First-principles data

## Sn2PtS6 (P-3m1)
PBE+D3(BJ) results
directionally averaged hole effective mass (harmonic mean): 1.512 m_e

## GaAlN2 (Cm, No. 8)
GGA-PBEsol results
directionally averaged hole effective mass (harmonic mean): 0.598 m_e